First-principles data

With DFT-PBE, we obtain for YGa3N4 [P-6m2] (remark: doubtful) a density of states within about 0.2 eV of the Fermi level of 0.015 states/eV per atom. Calculations on CoPtNi2Si4 [Pm] with vdW-DF-cx yield a density of states within about 0.2 eV of the Fermi level of 0.279 states/eV per atom. Calculations on KCuNbN2 [P-4m2] with DFT-PBE yield a density of states within about 0.2 eV of the Fermi level of 0.512 states/eV per atom. With SCAN, we obtain for PdSb [P63/mmc] (B4-type starting model) a density of states within about 0.2 eV of the Fermi level of 0.653 states/eV per atom. Calculations on NbSi3C2Ge2 [Amm2] (at p = 2.5 GPa) with DFT-PBEsol yield a density of states within about 0.2 eV of the Fermi level of 0.324 states/eV per atom. With DFT-PBEsol, we obtain for TiVO4 [Cmmm] ((100)-plane biaxial strain: -0.8%) a density of states within about 0.2 eV of the Fermi level of 0.448 states/eV per atom, a spin polarisation near the Fermi level of 96.10 %, a largest spin moment on one atom of 0.727 μB, an energy relative to the unstrained cell of 2.539 meV/atom and a mean in-plane stress, positive in tension of -5.032 GPa. With vdW-DF-C09, we obtain for ZnScZr2 [Pmm2] (at p = 6 GPa) a density of states within about 0.2 eV of the Fermi level of 1.017 states/eV per atom. With rVV10, we obtain for β-PdZn [P4/mmm] ([001] axis strained uniaxially by -0.8%) a density of states within about 0.2 eV of the Fermi level of 0.228 states/eV per atom, a mean Fermi velocity of 10.85 10⁵ m/s, an energy relative to the unstrained cell of 0.178 meV/atom and a uniaxial stress, positive in tension of -0.515 GPa. Calculations on HfN [P63/mmc] (+1.2% uniaxial strain along [0001]) with DFT-PBE yield a density of states within about 0.2 eV of the Fermi level of 0.275 states/eV per atom, an energy relative to the unstrained cell of 2.562 meV/atom and a uniaxial stress, positive in tension of 5.933 GPa. Calculations on Cd4Sb2O [I4/mmm] with DFT-PBEsol yield a density of states within about 0.2 eV of the Fermi level of 0.265 states/eV per atom. With r2SCAN+rVV10, we obtain for CeMoSi [P4/nmm] a density of states within about 0.2 eV of the Fermi level of 1.899 states/eV per atom. With DFT-r2SCAN, we obtain for Li2SeO [P63mc] a density of states within about 0.2 eV of the Fermi level of 0.172 states/eV per atom.